When Ta5Si3 (I4/mcm) is measured, the formation enthalpy is -334.9 kJ/mol. With r2SCAN, corrected for spin-orbit coupling, we obtain for α-pentatantalum trisilicide [I4/mcm, no. 140] a heat of formation of -0.68 eV per atom.
In experiments on ScIr (Pm-3m), a = 3.205 Å (CsCl type). Calculations on CsCl-type ScIr with r2SCAN+D3 yield a cell parameter a of 3.196 Å.